Computed values

slab model of the monoclinic HfO2 (011) surface (P21/c, free-standing, 8 cation layers), 1 O replaced by NH on each surface per 37 Å² cell; HSE06 on r2SCAN+rVV10 geometries (remark: not checked against measurements; sensitive to the arrangement of H); unsigned vacuum potential jump ΔV_vac between opposite faces: 0.01 eV; IE shift vs. bare film (from bulk Ev, avg. of both faces): 0.04 eV
adsorbate-free Rh(111) surface, ordered monolayer of the thiol C12H26S (R-SH → RS* + ½ H2, R = dodecyl), 4.02 molecules/nm², 1 per cell; BEEF-vdW on rev-vdW-DF2 geometries (remark: this kind of calculation missed its lab check; such changes were mostly too negative); work function shift relative to the uncoated surface: -1.44 eV
Si(100)(2×1) with two Cl atoms per dimer (one on each Si), etch step (*Si)2(*SiCl)SiCl + NH3(g) → (*Si)2(*SiCl)Si(NH2) + HCl(g) (NH3 replacing Cl), 1.18 nm² supercell; rev-vdW-DF2//r2SCAN+rVV10 (remark: r2SCAN+rVV10 missed its lab check on barriers; a higher saddle may lie on the way; the saddle covers only a later part of the step; the saddle covers only part of the step); Ea,rev (from adsorbed products): 0.18 eV
low-density amorphous InGaZnO4 (5.24 g/cm³), Zn atom (neighbours O at 1.89, 1.92 and 1.92 Å; H at 1.68 Å; nearest metal Ga at 2.82 Å; 1.68 Å from the defect) at an O vacancy holding two H (charge +1; as two H on metals; the missing O was bonded to 2 In and 2 Zn; nearest metals In at 2.0 Å, In at 2.2 Å, Zn at 2.2 Å, Zn at 2.3 Å and Ga at 3.4 Å); r²SCAN (remark: a learned potential made the glass; this form is never the stable one in HSE06); s-orbital spin population in the atom's PAW sphere: -0.009 electrons; on-site p spin magnetisation within the PAW radius: 0.015 electrons; nd↑ − nd↓ in the atom's PAW sphere: 0.085 electrons